DFT results

substitutional Si on the C site near the SiO2/4H-SiC(1-100) interface, in 4H-SiC, 2.1 Å from interface 2, site coordinated by 4 Si by TASK (remark: one site in one model; one charge is only metastable; includes a wider rearrangement of the stack; its depth differs with its charge; the same calculation in HSE06 missed its lab check) => thermodynamic charge-state transition energy (+3/+2) measured from the valence band top of 4H-SiC -0.46 eV
C dangling bond (backed by three Si) with added OH near the interface of Al2O3 on 4H-SiC(0001), at a depth of 1.1 Å in 4H-SiC, measured from interface 2 between its C face (000-1) and Al2O3 by HISS (remark: one site in one model; a lower structure may be missing; the passivant also bonds to other atoms; the passivant doesn't stay bonded at the defect; the defect moves or rebonds away from this site; its depth differs with its charge; the same calculation in HSE06 missed its lab check) => thermodynamic charge-state transition energy (+1/0) measured from the valence band top of 4H-SiC 0.07 eV